NaLaTc2O8 (I-4) was studied in DFT-r2SCAN, where its electron occupation of the 5d subshell per lanthanum atom equals 1.1, its band center ε_5d − E$_{VBM}$ of occupied La states equals -5.54 eV, its electron occupation of the 4f subshell per lanthanum atom equals 0.2, its band center ε_4f − E$_{VBM}$ of occupied La states equals -4.35 eV, its electron occupation of the 4d subshell per technetium atom equals 4.4 and its band center ε_4d − E$_{VBM}$ of occupied Tc states equals -6.42 eV.
Within DFT-r2SCAN, La10Ge3Sb3 (P-62m) is found to have an electron occupation of the 4p subshell per germanium atom of 3.0, a band center ε_4p − E$_F$ of occupied Ge states of -1.56 eV, an electron occupation of the 5s subshell per antimony atom of 1.5, a band center ε_5s − E$_F$ of occupied Sb states of -9.39 eV, an electron occupation of the 5p subshell per antimony atom of 3.6 and a band center ε_5p − E$_F$ of occupied Sb states of -2.72 eV.